crystal, space group, functional, remark, mixing energy relative to La3As2Se and La3P2Se in the Immm structure [meV per atom]
La3AsPSe, "C2/c, no. 15", optB88-vdW, doubtful: it includes the strain energy of another functional's geometry, 1.526